First-principles data

Formula  Symmetry  Case  Functional  Remark  Result
dititanium nitride  P4_2/mnm  mode I cleavage on (101), anti-rutile-type structure, cut between atomic planes 1.05 Å apart, with Ti outermost on both sides  PBEsol on rescaled r²SCAN geometries  not checked against measurements  relaxed work of separation (both faces together, in the 1×1 cell) 5.59 J/m²; rigid work of separation (both faces together, unrelaxed) 6.06 J/m²; peak traction (in rigid separation, estimated at r2SCAN's peak opening) 39.4 GPa
short-circuited bottom SrRuO3(001) (SrO-terminated) / tetragonal P4mm PbTiO3(001) / top Pt(001) capacitor  -  17 cation planes thick, ending in TiO2, cubic perovskite SrRuO3 and fcc Pt strained to fit the film, abrupt single-domain model, polarized away from the top interface, reached by spontaneous reversal from the opposite polarity, at the interface that the polarization points toward  r²SCAN+rVV10  not checked against measurements; the film reconstructed here  areal density of contacts from the film's Ti to the electrode's Sr 26.6 per nm²; shortest length of contacts from the film's Ti to the electrode's Sr 3.44 Å; mean length of contacts from the film's Ti to the electrode's Sr 3.44 Å; areal density of contacts from the film's Pb to the electrode's Sr 6.6 per nm²; shortest length of contacts from the film's Pb to the electrode's Sr 4.00 Å; mean length of contacts from the film's Pb to the electrode's Sr 4.00 Å
amorphous InGaZnO4 generated with a cooling rate of 3 K/ps  -  O atom (neighbours Ga at 1.77 Å (which has 3 O), Zn at 1.96 Å (4 O), In at 2.19 Å (5 O); 3.48 Å from the defect) at an O vacancy (charge +2; the missing O was bonded to 1 Ga and 2 Zn; nearest metals Zn at 2.2 Å, Ga at 2.7 Å, Zn at 2.8 Å, Zn at 3.0 Å and Ga at 3.5 Å), 1 eV broadening, energy scale calibrated to ZnO's measured peak  LAK with a full core hole on r²SCAN geometries  such values missed their lab check; a learned potential made the glass; includes a lasting rearrangement of the glass  peak energy of the O K-edge absorption (5th of 5 peaks) 545.5 eV
Pca2₁ Hf0.5Zr0.5O2 with 6.25% Mg on cation sites, compensated by vacancies on 3.12% of O sites  -  (111) film at 0% biaxial strain, one quasi-random Hf15Zr15Mg2O62 cell, uniform polarization reversal through the tetragonal structure  LDA  the same calculation in r2SCAN+rVV10 missed its lab check; the tetragonal structure is distorted; real films switch at far lower fields  intrinsic coercive field from the path's steepest slope (forward) 9.0 MV/cm; intrinsic coercive field from the path's steepest slope (backward) 7.9 MV/cm
hafnium oxide  Pca2_1  N substitutional on O next to a N substitutional on O, charge +3, spin 1/2, on the O site with 3 Hf at a mean 2.10 Å and the O site with 4 Hf at a mean 2.18 Å, about C1 symmetry, nucleus: O with 3 Hf at 2.04 to 2.16 Å, 2.62 Å from the atom with the most spin  DD-PBE0 on HSE06 geometries  the electron may be partly the host's own  isotropic ¹⁷O hyperfine coupling a -9.50 MHz; axial ¹⁷O hyperfine coupling b (A∥ = a + 2b) -4.04 MHz; quadrupole coupling eQVzz/h of ¹⁷O 1.03 MHz; net spin on the atom (in its Voronoi cell) 0.024 electrons
InAlP2:Zn (P-4m2, [Zn] = 6.8×10²⁰ cm⁻³, 6.25% of In sites)  -  ordered alloy, periodic array of neutral dopants, at the undoped r2SCAN lattice, no spin-orbit coupling  r2SCAN  not checked against measurements  Fermi level below the valence band edge (undoped host with as many holes in rigid bands) 0.213 eV; density of states at the Fermi level (undoped host with as many holes in rigid bands) 6.8e+21 per eV per cm³
diamond cubic silicon  -  Mn interstitial next to an Au substitutional, charge +1, spin 3/2, about C3v symmetry, nucleus: Si with 4 Si at 2.33 to 2.36 Å, 6.01 Å from the atom with the most spin, mean of 3 alike  DD-PBE0 on HSE06 geometries  may be spin-contaminated; sensitive to the k-mesh; the isotropic part lacks core polarization  isotropic ²⁹Si hyperfine coupling a 2.51 MHz; axial ²⁹Si hyperfine coupling b (A∥ = a + 2b) 0.97 MHz
O_i close to the Si(001)–Al2O3 boundary  -  0.6 Å into the Si from interface 2, the lower (001) face of Si against Al2O3, bonded to 2 Si at charge 0, bonded to 2 Al at charge -2  HSE06  one site in one model; one charge is only metastable; not converged with the cell's size; its depth differs with its charge; this method missed its lab check; includes rebonding  mass-weighted displacement ΔQ between the charge states (0/-1) 9.8 amu^½ Å